Simulation summary

skutterudite Os4LaP12, r2SCAN structure by HSE -> mean Fermi velocity 2.88 ×10⁵ m/s
Ca (Im-3m), r2SCAN structure by LAK (remark: the lattice has imaginary phonons at 295 K in one or more functionals) -> mean Fermi velocity 5.88 ×10⁵ m/s
Heusler InTiNi2, r2SCAN structure by LAK (remark: the lattice has imaginary phonons at 295 K in one or more functionals) -> mean Fermi velocity 3.24 ×10⁵ m/s
IrSc2 (No. 227), r2SCAN structure by r²SCAN -> mean Fermi velocity 1.28 ×10⁵ m/s
Hf6NiSb2 (P-62m), r2SCAN structure by LAK -> mean Fermi velocity 4.39 ×10⁵ m/s
Pt2W (No. 71), r2SCAN structure, axes a < b < c by LAK -> mean Fermi velocity 6.87 ×10⁵ m/s
LiSn (P2/m), r2SCAN structure, axes b < a < c by HSE -> mean Fermi velocity 13.0 ×10⁵ m/s
BiLa2N (No. 129), r2SCAN structure by r2SCAN + spin-orbit coupling (remark: without dispersion, so weakly bound layers or chains may lie too far apart; its Fermi surface is small, so slight doping could change this greatly; it has a gap, or nearly one, in some functional, so may be no metal) -> mean Fermi velocity 3.05 ×10⁵ m/s
TlAu5K3 (No. 74), r2SCAN structure, axes a < c < b by r2SCAN + spin-orbit coupling -> mean Fermi velocity 4.61 ×10⁵ m/s
LaMgAg (P-62m), r2SCAN structure by r2SCAN + spin-orbit coupling -> mean Fermi velocity 3.39 ×10⁵ m/s
CdCaGe (No. 189), r2SCAN structure by HSE (remark: its Fermi surface is small, so slight doping could change this greatly; this method found a gap on its coarse mesh, which may be false) -> mean Fermi velocity 5.21 ×10⁵ m/s
Al4Pt13Y6 (No. 229), r2SCAN structure by r2SCAN + spin-orbit coupling -> mean Fermi velocity 4.04 ×10⁵ m/s
Ga3Ta5 (No. 140), r2SCAN structure by GGA-PBEsol -> mean Fermi velocity 3.12 ×10⁵ m/s
Rh6LaGe4 (No. 187), r2SCAN structure by LAK -> mean Fermi velocity 4.59 ×10⁵ m/s
Zn2CaSi2 (No. 139), r2SCAN structure by r²SCAN -> mean Fermi velocity 9.24 ×10⁵ m/s
Al3Ru4B2 (No. 123), r2SCAN structure by r2SCAN + spin-orbit coupling -> mean Fermi velocity 4.73 ×10⁵ m/s
B2 CdAu, r2SCAN structure by GGA-PBEsol (remark: the lattice has imaginary phonons at 295 K in one or more functionals) -> mean Fermi velocity 15.1 ×10⁵ m/s
L12 Rh3Zr, r2SCAN structure by r2SCAN + spin-orbit coupling -> mean Fermi velocity 5.59 ×10⁵ m/s
Ba2Pd (Pnma), r2SCAN structure, axes b < a < c by HSE -> mean Fermi velocity 3.56 ×10⁵ m/s
Be2CaGe2 (No. 129), r2SCAN structure by LAK -> mean Fermi velocity 12.5 ×10⁵ m/s
Hf2PbC (P63/mmc), r2SCAN structure by LAK -> mean Fermi velocity 7.97 ×10⁵ m/s
Ti2Ag (I4/mmm), r2SCAN structure by GGA-PBEsol -> mean Fermi velocity 4.27 ×10⁵ m/s
δ′-LiAl3 (No. 221), r2SCAN structure by GGA-PBEsol -> mean Fermi velocity 12.4 ×10⁵ m/s
Zn2SrGe2 (No. 139), r2SCAN structure by LAK -> mean Fermi velocity 8.25 ×10⁵ m/s